HfO<sub>2</sub>:Sr,Ta (6.25 and 12.5 cat%, respectively) in the monoclinic P21/c phase, no applied stress, one SQS realization with cell contents Hf<sub>26</sub>Ta<sub>4</sub>Sr<sub>2</sub>O<sub>64</sub> by r2SCAN+rVV10 -> effective coordination number of O 3.3, mean bond length of O 2.118 Å